At the r2SCAN+D3(BJ)-ATM level, Ta₃WSi₈ [C2, monoclinic] shows a density of states within about 0.4 eV of the Fermi energy of 0.420 states/eV per atom.
According to r2SCAN, CrWN₂ [P6₃/mmc, hexagonal] (remark: doubtful) has a density of states within about 0.4 eV of the Fermi energy of 0.585 states/eV per atom.